Crystal; Symmetry; System; Theory; Remark; Result
Si5 Sn1; I-4m2; uniaxial ε_[001] = +3%, ε⊥ = 0; evGW@r²SCAN; -; computed band gap 0.87 eV
MgZnZr2Rh2; Imma; -; r²SCAN+rVV10; -; "electronic density of states near the Fermi level (within about 0.4 eV) 0.583 states/eV per atom; ΔH_mix relative to MgZrRh (P4/nmm) and ZnZrRh (P4/nmm) 6.389 meV per atom"
Cu3 S1 Se3 Ta1; R3m; -; TM; doubtful: it includes the strain energy of another functional's geometry; formation energy per atom -0.47 eV/atom
BaCaGa; P4/nmm; -; r2SCAN; -; "phonon-limited in-plane resistivity ρab at 300 K 31.28 μΩ cm; phonon-limited resistivity along the c axis at 300 K 177.0 μΩ cm; electron-phonon coupling constant λ 0.360; mean free path of electrons at 300 K 5.562 nm"
NaCl-type SrO; -; external pressure of 8 GPa; r2SCAN; doubtful; hole effective mass mh* harmonically averaged over directions 0.846 m₀
Se4 Sn1 Te1 Zn4; R3m; -; r²SCAN+rVV10; without LO-TO splitting; highest-frequency Γ mode without LO–TO splitting 256 cm⁻¹
RbAuC2; P4/mmm; -1.5% uniaxial strain along [001]; WC; -; "E(ε) − E(0) 7.948 meV per atom; longitudinal stress in uniaxial tension (+) or compression (−) -6.808 GPa"
Ag3 O4 Sb1; R3c; -; MACE-MPA-0 (machine-learned potential); doubtful; bulk modulus B 72 GPa
O6 Sb1 Sn1 Ta1; C2; -; HSE06; -; "hole effective mass mh* harmonically averaged over directions 1.268 m₀; ΔH_mix relative to SnSb2O6 (C2/c) and SnTa2O6 (C2/c) -14.32 meV per atom"
omega-phase Ti; -; uniaxial strain ∥ [1-100]: -1.2%; rSCAN; doubtful: the average over energy may be far from the value at the Fermi level itself, and can even change the other way; electronic density of states near the Fermi level (within about 0.2 eV) 0.835 states/eV per atom
Ba1 Bi1 Ca1 Ge1; Pmmm; -; PET-OMAD-S (machine-learned potential); -; frequency of the lowest Γ-point optical mode (negative values denote imaginary frequencies) 54.62 cm⁻¹
Cu1 Ga1 Mg2 Se4; I-42m; uniaxial strain ∥ [110]: +0.8%; PBEsol; -; frequency of the lowest Γ-point optical mode (negative values denote imaginary frequencies) 62.11 cm⁻¹
Ba2AlTaO6; Fm-3m; -; PBEsol; -; "Hill-averaged shear modulus GH 104.6 GPa; Hill-averaged Young's modulus 261.8 GPa; elastic tensor component C11 274.9 GPa; elastic tensor component C12 126.0 GPa; elastic tensor component C44 131.4 GPa"
Cu2 K2 S4 Th1; C2/m; external pressure of 4.5 GPa; PBEsol; -; average volume per atom 20.5 A^3/atom
Au1 La1 Mg1 Pt1; R3m; -; WC; -; average volume per atom 21.8 A^3/atom
Si1 Ti1 V1; P4/nmm; -; HSEsol; -; average volume per atom 13.9 A^3/atom